Calculated properties

native oxide of tungsten, modeled as amorphous WO3 with 4.1 OH per nm², reaction [C4H9S]* + MoO2Cl2 → Cl* + [C4H9S]MoO2Cl at a full inhibitor layer of butanethiol (bound by BuSH + OH* → C4H9S* + H2O; 4.1 per nm²), less one molecule per cell,, 1.46 nm² supercell, gas pressure 10 Pa
functional: transition-state theory on ωB97M-V//r²SCAN+rVV10
remark: not checked against measurements; from a constrained structure, not a true saddle; in the adsorbed product the ligand only bridges to the surface; one patch of a glass that a learned potential made; other bonds change too; the separated products may be too high; with estimated vibrations
log10(net TOF / s⁻¹) at 250 °C, without competing reactions: -1.5
log10(net TOF / s⁻¹) at 400 °C, without competing reactions: -1.4
log10(net TOF / s⁻¹) at 550 °C, without competing reactions: -1.2